triclinic Cr$_{4}$Li$_{3}$K$_{8}$O$_{16}$ [P1]
functional: r2SCAN+U
avg. Bader vol. (K): 19.8 Å³
avg. Bader vol. (Li): 3.1 Å³
avg. Bader vol. (Cr): 7.6 Å³
avg. Bader vol. (O): 18.3 Å³

trigonal V$_{2}$AlBiO$_{8}$ [P$\bar{3}$m1]
functional: r2SCAN shifted to the HSE06 gap with spin–orbit coupling
direct absorption edge (α = 1 μm⁻¹): 3.56 eV
computed absorption edge offset above E$_{g}$: 0.20 eV
direct absorption edge (α = 10 μm⁻¹): 3.90 eV
linear absorption coefficient (direct transitions, 589 nm): 0.00 per μm
theoretical maximum power conversion efficiency of a 0.5 μm thick solar cell from direct absorption: 1.0 %